{"formula": "CoSn2O6", "sg": "P1", "xc": "r2SCAN+U+rVV10", "volume [Å³ per atom]": 12}
{"formula": "Mo3Fe3CH2", "sg": "No. 227", "case": "double counting: fixed, bands: r2scan, kelvin: 600", "xc": "r2SCAN+DMFT at 600 K with a fixed double counting, paramagnetic", "paramagnet's gap by DMFT [eV]": 0.0, "paramagnet's largest lasting local moment along one axis by DMFT [μB]": 0.84, "largest instantaneous local moment along one axis by DMFT [μB]": 2.03}
{"formula": "CdGaAsO", "sg": "P63mc", "xc": "r2SCAN+rVV10", "density [g/cm³]": 6.40, "energy above competing phases [meV/atom]": 210, "cohesive energy [eV/atom]": 3.39, "states at Fermi level [per eV per atom]": 0.03}
{"formula": "CuFeSc2O6", "sg": "Ibca", "xc": "r2SCAN+U", "largest atomic moment [μB]": 3.88, "magnetisation [T]": 0.00, "lead of parallel spins over the best other order [meV per magnetic atom]": -5}